compound, space group, theory, theoretical energy gap [eV]
Rb2Cu2VTe4, C222, hybrid DFT (HSE06), 0.49
SrPd2Al3, P6/mmm, DFT (r2SCAN), 0.00
Zr4Cu3Zn, P4/mmm, DFT (r2SCAN), 0.00
RbMo3Se3, P63/m, DFT (r2SCAN), 0.00
Sc4Ga5Si2, P2/m, DFT (r2SCAN), 0.00
C10H10BaO8S2, C2/c, hybrid DFT (HSE06), 3.79
SrMnO(BO3), Pnma, hybrid DFT (HSE06), 3.55
Ca2SnBi2, P63/mmc, hybrid DFT (HSE06), 0.00
V6CrCo, Cmmm, DFT (r2SCAN), 0.00
Ti2PdSi2, C2/m, hybrid DFT (HSE06), 0.00
Sc(OH)3, R-3, hybrid DFT (HSE06), 7.16
Mg2AgAu5, I4/mmm, hybrid DFT (HSE06), 0.00